Simulation summary

r2SCAN+rVV10 predicts that GaGeAs [P3m1] has a r2SCAN phonon thermal conductivity in the a direction at room temperature from Boltzmann transport theory of 40.68 W m⁻¹ K⁻¹, a κ_lat,b (300 K, BTE, r2SCAN) of 40.68 W m⁻¹ K⁻¹, a c-axis lattice thermal conductivity at room temperature from the Boltzmann transport equation with r2SCAN of 33.28 W m⁻¹ K⁻¹, a MFP below which phonons contribute 50% of κ_lat at room temperature (r²SCAN, BTE) of 208.1 nm, an isotopically pure average lattice thermal conductivity at room temperature (r2SCAN, BTE) of 40.06 W m⁻¹ K⁻¹ and a relative weight of four-phonon processes in the scattering of heat-conducting phonons at room temperature (r2SCAN Boltzmann transport) of 9.1 %.
r²SCAN gives CuAu2TaTe4 [#112] a r2SCAN phonon thermal conductivity in the a direction at room temperature from Boltzmann transport theory of 1.97 W m⁻¹ K⁻¹, a κ_lat,b (300 K, BTE, r2SCAN) of 1.97 W m⁻¹ K⁻¹, a c-axis lattice thermal conductivity at room temperature from the Boltzmann transport equation with r2SCAN of 1.86 W m⁻¹ K⁻¹, a MFP below which phonons contribute 50% of κ_lat at room temperature (r²SCAN, BTE) of 129.6 nm, an isotopically pure average lattice thermal conductivity at room temperature (r2SCAN, BTE) of 1.94 W m⁻¹ K⁻¹ and a relative weight of four-phonon processes in the scattering of heat-conducting phonons at room temperature (r2SCAN Boltzmann transport) of 12.7 %.